m-HfO2(-111) fluorinated to 18.3 F atoms/nm², one impact of a neutral 50 eV Ar atom, incident along the normal, on a line that passes 1.14 Å from F 1.0 Å above the top and 1.30 Å from Hf 0.5 Å below the top, slab at 0 K | PBEsol on r2SCAN geometries (remark: not checked against measurements; one trajectory, not a mean) | lasting energy change (of the relaxed slab holding the Ar and whatever left it, at rest, over the untouched slab and the free projectile) 7.06 eV
Si(100)-2×1 fully covered by Br-Si-Si-Br dimers, one impact of a neutral 15 eV Ar atom, incident along the normal, aimed at a point 0.1 Å from the middle of the widest gap between the top atoms, on a line that passes 1.90 Å from Si 1.2 Å below the top and 0.15 Å from Si 2.5 Å below the top, slab at 0 K | RPBE on r2SCAN geometries (remark: not checked against measurements; a longer run might end differently; one trajectory, not a mean; too near zero to tell its sign) | lasting energy change (of the relaxed slab holding the Ar and whatever left it, at rest, over the untouched slab and the free projectile) 0.15 eV